1. interstitial Cu in amorphous GeO₂, in the -1 charge state, mean over the most stable site of each cell: r2SCAN (remark: this method missed its lab check; a learned potential made the glass) shortest interatomic distance from Cu 2.03 Å
2. interstitial Cu in amorphous GeSe, in the -1 charge state, mean over the most stable site of each cell: r2SCAN (remark: this method missed its lab check; a learned potential made the glass) shortest interatomic distance from Cu 2.36 Å